We ran r2SCAN+rVV10 on a P-on-O substitution (site 1 of 4) in yttrium tantalum niobium oxide (Y2TaNbO8) (C2, no. 5) (1/16 substitution) (remark: doubtful: it includes the strain energy of another functional's geometry) and found that its substitution energy is 7.87 eV.
We ran PBEsol on an In-on-Sn substitution in Ge1 Se4 Sn1 (I-4, no. 82) (1/5 substitution) (remark: doubtful: it includes the strain energy of another functional's geometry) and found that its substitution energy is 0.22 eV.